DFT results

When Mn3Ir (P6_3/mmc) (+2.4% biaxial strain parallel to (10-10), zero out-of-plane strain) is calculated with PET-OMAD-S (machine-learned potential), the energy relative to the unstrained cell is 26.49 meV/atom and the mean in-plane stress, positive in tension is 14.86 GPa.
We ran DFT (PBEsol) on lanthanum dititanate (Cmc2_1) (-0.5% biaxial strain parallel to (010)) and found that its lattice constant a is 3.873 Å, its lattice constant b is 25.53 Å, its lattice constant c is 5.501 Å, its density is 5.930 g/cm³, its mean distance to the nearest neighbour is 1.968 Å and its shortest distance from La to its first shell of neighbours is 2.391 Å. In experiments on unstrained La2Ti2O7 (P21), the density is 5.6 g/cm³.
When akimotoite (magnesium metasilicate) (+3% biaxial strain parallel to (0001), zero out-of-plane strain) is calculated with WC, the calculated smallest direct gap is 5.315 eV. In experiments on unstrained MgSiO3 (enstatite, Pbca), the band gap is 8.8 eV (300 K, normal-incidence specular reflectance).
When Hf2Zr3O10 (R-3m) (+1.5% biaxial strain in the (11-20) plane) is calculated with DFT (PBE), the mean electron effective mass is 0.92 m_e.
We ran LDA (VWN) on sodium bismuth disulfide (I4_1/amd) (remark: doubtful: it includes the strain energy of another functional's geometry) and found that its energy relative to the P4/mmm structure is -59.04 meV/atom.
When ScAlN2 (P3m1) (at 10 gigapascals) is calculated with DFT (PBEsol), the change in volume is -9.697 %.
We ran PET-OMAD-S (machine-learned potential) on Ag2In2AsF (P4mm) (at 10 gigapascals) and found that its volume is 17.5 Å³/atom.
We ran DFT (PBEsol) on Ta3Ti3C4 (P3m1) and found that its density of states within about 0.2 eV of the Fermi level is 0.628 states/eV per atom, its spin polarisation near the Fermi level is 3.55 % and its largest spin moment on one atom is 0.210 μB.
When Mg2CrGaO5 (P63/mmc) is calculated with PBE+U, the net magnetic moment is 0.33 μB/atom.
When oldhamite (calcium sulphide) is calculated with DFT-LDA, the mean electronic relative permittivity is 5.281, the long-wavelength refractive index (mean over directions) is 2.298 and the birefringence (extraordinary less ordinary index) is 0.000.
We ran BLYP on KYCrO3 (Imm2) (remark: not the ground state) and found that its net magnetic moment is 0.51 μB/atom.
We ran DFT (PBE) on cobalt metastannate (R-3) (remark: not the ground state) and found that its largest spin moment on one atom is 2.538 μB.
We ran DFT-LDA on YFe2B2 (I4/mmm) (-4.5% biaxial strain parallel to (100), zero out-of-plane strain) and found that its density of states within about 0.2 eV of the Fermi level is 0.749 states/eV per atom, its spin polarisation near the Fermi level is -42.82 % and its largest spin moment on one atom is 0.862 μB.
When TaFeSb (F-43m) (on the lattice of VFeSb) is calculated with DFT (PBEsol), the lowest optical phonon at the zone centre (negative if imaginary) is 214.6 cm⁻¹.
We ran DFT (PBEsol) on RhNi2Fe3 (P3m1) and found that its net magnetic moment is 1.72 μB/atom.
When Li4PbSe2I2 (P4/mmm) is calculated with DFT (PBE), the elastic Debye temperature is 178.8 K.